Simulation summary

We ran r2SCAN on a (100) slab of Al$_{2}$Ti$_{2}$Hf (slab thickness of about 7 Å, surface indexed in the ordered cell) and found that its vacuum work function is 3.92 eV. When a (101)-oriented surface of PdCo$_{2}$Ti$_{2}$ in P4/mbm, no. 127 (9.3-Å-thick slab) is calculated with r2SCAN, the vacuum work function is 3.87 eV. We ran HSE06 on the (100) surface of Ta3NbP4 in Imm2 (8.2 Å film) and found that its vacuum work function is 4.14 eV. We ran HSE06 on the (010) surface of BaPdIn in C2/m (7.1 Å film) and found that its vacuum work function is 2.86 eV. We ran LDA on the (100) surface of Ru3RhAl4 in I4/mmm (10.5 Å film) and found that its vacuum work function is 4.89 eV. We ran r2SCAN+D3(BJ) on a (110)-oriented surface of AlAg$_{4}$Sc$_{5}$ in P4/mmm, no. 123 (7.2-Å-thick slab) and found that its vacuum work function is 3.69 eV. We ran HSEsol on a (101)-oriented surface of IrRu$_{2}$Si$_{3}$ in P4/mmm, no. 123 (11.2-Å-thick slab) and found that its vacuum work function is 4.74 eV. When a (010) slab of InBi$_{2}$SbTe$_{6}$ (approximately 10 Å thick, indexed in the ordered unit cell, with Ga on the outermost Sb sites) is calculated with HSE06, the vacuum work function is 4.27 eV. When a (100)-oriented surface of Rh$_{2}$NdB$_{2}$C in I4/mmm, no. 139 (5.7-Å-thick slab) is calculated with PBEsol, the vacuum work function is 4.11 eV. We ran HISS on a (100)-oriented surface of NiNb$_{8}$ in I4/mmm, no. 139 (9.6-Å-thick slab) and found that its vacuum work function is 3.59 eV. We ran r2SCAN+D3(BJ)-ATM on a (11$\bar{2}$0)-oriented surface of WTa$_{2}$ZrC$_{4}$ in R3m, no. 160 (7.9-Å-thick slab) and found that its vacuum work function is 3.76 eV. When a (110)-oriented surface of CuLa$_{3}$ in P4/mmm, no. 123 (5.1-Å-thick slab) is calculated with r2SCAN+SOC, the vacuum work function is 2.75 eV. When a (10$\bar{1}$0)-oriented surface of Al$_{2}$W$_{3}$Ti$_{3}$ in R32, no. 155 (8.2-Å-thick slab) is calculated with optB88-vdW, the vacuum work function is 4.20 eV. We ran r2SCAN on a (101)-oriented surface of Pd$_{4}$WV in P4/mmm, no. 123 (10.6-Å-thick slab) (remark: doubtful) and found that its vacuum work function is 4.47 eV. We ran r2SCAN+D4 on a (110)-oriented surface of GaIn$_{2}$Mg in I$\bar{4}$m2, no. 119 (8.8-Å-thick slab) and found that its vacuum work function is 4.11 eV. We ran r2SCAN on a (001)-oriented surface of InIr$_{4}$Se$_{8}$ in F$\bar{4}$3m, no. 216 (5.3-Å-thick slab) and found that its vacuum work function is 4.65 eV. When a (110)-oriented surface of InZn$_{2}$Y$_{8}$ in C2/m, no. 12 (14.4-Å-thick slab) is calculated with r2SCAN+rVV10, the vacuum work function is 2.91 eV. When a (11$\bar{2}$0)-oriented surface of NiPt$_{2}$Si$_{4}$ in R$\bar{3}$m, no. 166 (9.4-Å-thick slab) is calculated with r2SCAN, the vacuum work function is 4.97 eV. When a (11$\bar{2}$0)-oriented surface of scandium monoselenide in P6$_{3}$/mmc, no. 194 (3.7-Å-thick slab) is calculated with LDA, the vacuum work function is 4.02 eV. When a (11$\bar{2}$0)-oriented surface of AuBa$_{3}$ in R$\bar{3}$m, no. 166 (9.2-Å-thick slab) is calculated with r2SCAN, the vacuum work function is 2.35 eV. We ran HSE06 on a (110)-oriented surface of AgCo$_{5}$Ti$_{4}$ in P4/mmm, no. 123 (6.3-Å-thick slab) and found that its vacuum work function is 4.46 eV. We ran LDA on a (010)-oriented surface of Sn$_{2}$CaSe$_{3}$ in C2/m, no. 12 (6.3-Å-thick slab) and found that its vacuum work function is 4.99 eV. When a (10$\bar{1}$1)-oriented surface of Pt$_{6}$CaB$_{2}$ in P6/mmm, no. 191 (14.4-Å-thick slab) is calculated with HSE06, the vacuum work function is 5.04 eV. We ran r2SCAN+SOC on the (0001) surface of Ag6Al in R-3 (4.7 Å film) and found that its vacuum work function is 4.41 eV.